Compound & Case & Theory & Remark & Bader charge of the attacked As [e] & Bader charge of the leaving As [e] & Bader charge of the molecule's O [e] & Bader charge of the transferred H [e] \\
\hline
As$_{2}$Se$_{3}$ in non-crystalline form & reaction As-As + H2O → As-OH + H-As of one molecule with one As-As bond, at one 2.55 Å bond picked as typical, with the attacked As bonded to 2 Se and 1 As, and the leaving As to 2 Se and 1 As at angles of 101° and 103° to the bond, at the transition state & r2SCAN+rVV10 & a learned potential made the glass; the attacked bond doesn't fully break & 0.76 & 0.37 & -1.15 & 0.12 \\